Computed values

Crystal, Symmetry, Case, Method, Remark, Ionization energy [eV], experiment
ordered Cs0.6Rb0.4I, -, "(100)-cut slab, roughly 8 Å in thickness, a {211} face of the cubic parent, outermost cesium substituted with potassium", sX-LDA, -, 5.65, -
Hf2SnSe6, P-31m, "sheet, 1 layer", LDA, -, 5.99, -
monoclinic In2GaTeSe2, Cm, "nanosheet, number of layers: 2", r²SCAN+D3(BJ), doubtful, 5.23, -
YWN3, Cmcm, "(001) surface, 12.0 Å film", HSE06, -, 7.06, -
HgSe, Pmn21, "(100) surface, 3.9 Å film", HSE06, -, 5.54, HgSe (F-43m): ionisation energy = 5.8 eV (photoelectric threshold)
PbSnTe2, R3m, "(11-20) surface, 4.4 Å film", PBEsol, -, 4.78, -
orthorhombic Cu2SnTe3(010), Imm2, thickness t = 6.4 Å, HSE06, -, 5.16, -
tetragonal ordered AgCl0.5Br0.5(110), I-42d, thickness t = 8.5 Å, r2SCAN, -, 6.72, -
Bi2SSe2, -, sheet, r2SCAN, doubtful, 6.59, -
rhombohedral Hg4ZnSe2Te3(11-20), R3m, thickness t = 4.4 Å, PBEsol, -, 5.21, -
Hf2ZrS4Se2, -, sheet, r2SCAN, -, 6.45, -
Y2Se3, C2/c, "(010) surface, 18.0 Å film", r2SCAN, -, 5.57, -
orthorhombic MgSi2O5(001), Cmcm, thickness t = 19.2 Å, r2SCAN, -, 7.60, -
monoclinic HfPt3Se8, C2/m, "nanosheet, number of layers: 2", LDA, -, 5.39, -
monoclinic AsP, P21/m, "nanosheet, number of layers: 4", r²SCAN+D4, -, 5.01, -
Hf3S3Se2Te, -, "neutral S monovacancy (VS) in a sheet, calculated in a cell of 36 atoms", HSE06, doubtful, 4.66, -
orthorhombic Cs3H2F(001), Immm, thickness t = 13.0 Å, BLYP, -, 2.46, -
SrMg2As2, P-3m1, "(10-11) surface, 10.1 Å film", LDA, -, 3.83, -
monoclinic Ga4AlP4Sb(010), Cm, thickness t = 5.9 Å, r2SCAN, -, 5.48, -
half-Heusler TiIrAs, F-43m, "(110) surface, 8.3 Å film", HSE06, -, 4.47, -
monoclinic ordered Sb2S0.5Te2.5, Cm, "nanosheet, number of layers: 1", HSE06+D3, doubtful, 5.11, -
CaZrP2, -, "(11-20)-cut slab, about 9 Å thick, orientation given in the ordered crystal's axes, with cadmium in place of the outermost calcium", HSE06, -, 4.86, -
TlHfS2F, P21/m, "(010) surface, 3.6 Å film", PBEsol, -, 6.13, -
orthorhombic KLiCu2Cl4(001), I222, thickness t = 12.0 Å, mBEEF, doubtful: the result may owe much to the strain of another method's geometry, 5.60, -